Calculated properties

P63/mmc Tc(10-10) on Pca21 CoAsS(010) by r2SCAN+rVV10 with HSE06 band edges (remark: this method failed a lab check: a barrier's change between two metals on one substrate) → E_c − E_F at the interface 0.69 eV, E_F − E_v at the interface 1.09 eV
Pnma FeB(110) on Fdd2 Ba3P4(110) by r2SCAN+rVV10 with HSE06 band edges (remark: this method failed a lab check: a barrier's change between two metals on one substrate) → E_c − E_F at the interface 0.72 eV, E_F − E_v at the interface 0.35 eV
ScPd/4H-SiC(0001̄) Schottky junction by r2SCAN meta-GGA → interfacial energy σ 1.52 J/m2
Mg substituting for Ga at the Au(001)/GaAs(001) interface, 1.56×10¹⁴ per cm² by r2SCAN meta-GGA (remark: an idealized interface; this method failed its lab check on Si and Ge) → barrier height for electrons (Φ_B,n) 0.75 eV, SBH for holes 0.21 eV
CaSi/Si(110) Schottky junction, with Zr segregated at the interface by r2SCAN meta-GGA → interfacial energy σ 0.33 J/m2
Si₃N₄(0001) [P6₃/m]/Ni(111) [Fm3̄m] interface by r2SCAN+rVV10 (remark: an idealized interface; this method failed its lab check) → clamped-ion inverse interface capacitance -2.6 m²/F, ΔEOT (frozen ions) -0.9 Å
GaPt on amorphous Al2O3 by r2SCAN meta-GGA (remark: a learned potential made the glass) → work function of the separated electrode 4.491 eV, work of adhesion W_ad for rigid separation 1.107 J/m2
LiTaO₃(101̄0)/Rh(001) interface by r2SCAN+rVV10 (remark: this method failed a lab check: a work of adhesion's change between two substrates) → work of separation W_sep 1.47 J/m2, min(W_sep, 2γ_metal) 1.47 J/m2, contact angle (CA) 121 deg
Lu3W on amorphous Al2O3 by r2SCAN meta-GGA (remark: a learned potential made the glass) → work function of the separated electrode 3.057 eV, work of adhesion W_ad for rigid separation 3.650 J/m2
Ni₂Ge(001) [Pnma]/Ta₃N₅(001) [Cmcm] interface by r2SCAN+rVV10 → smallest cross-interface atomic separation 1.92 Å, interfacial dipole 1.32 eV
Hf₅Si₃(101̄0) [P6₃/mcm]/SnTe(110) [Fm3̄m] interface by r2SCAN+rVV10 (remark: this method failed a lab check: work of separation) → work of separation W_sep 2.38 J/m2
ZnSe/Cd₀.₃₁₂₅Mg₀.₆₈₇₅S, strained to ZnSe (001) by HSE06 with spin–orbit coupling → conduction-band offset (Cd₀.₃₁₂₅Mg₀.₆₈₇₅S minus ZnSe) 0.037 eV, valence-band offset (ZnSe minus Cd₀.₃₁₂₅Mg₀.₆₈₇₅S) 1.165 eV, calculated E_g(ZnSe) 2.323 eV, calculated E_g(Cd₀.₃₁₂₅Mg₀.₆₈₇₅S) 3.525 eV